Calculated properties

non-crystalline Ga2O3, Ga atom (neighbours O at 1.83, 1.84 and 1.94 Å; H at 1.54 Å; nearest metal Ga at 2.91 Å; 1.54 Å from the defect) at interstitial H (charge -1; as H on metal; nearest metals Ga at 1.5 Å, Ga at 2.6 Å, Ga at 3.4 Å, Ga at 3.4 Å and Ga at 3.5 Å) by HSE06 on r²SCAN geometries (remark: such values missed their lab check; a learned potential made the glass; usually not the lowest form at this charge) -> ⁷¹Ga quadrupole coupling constant (C_Q) -26.0 MHz, electric field gradient asymmetry parameter 0.77
amorphous indium gallium zinc oxide with an atomic ratio of In:Ga:Zn = 3:2:1, Ga atom (bonded to 4 O; 3.26 Å from the defect) at an O vacancy holding one H (charge +1; as H on metal; the missing O was bonded to 2 In, 1 Ga and 1 Zn; nearest metals Ga at 1.8 Å, Zn at 2.1 Å, In at 2.2 Å, In at 2.5 Å and In at 3.4 Å) by LAK on r²SCAN geometries (remark: such values missed their lab check; a learned potential made the glass) -> ⁷¹Ga quadrupole coupling constant (C_Q) 8.9 MHz